Simulation summary

DFT (PBEsol) gives a neutral N interstitial in SrIr2 (Fd-3m) (24-atom cell) a density of states within about 0.4 eV of the Fermi energy of 0.793 states/eV per atom.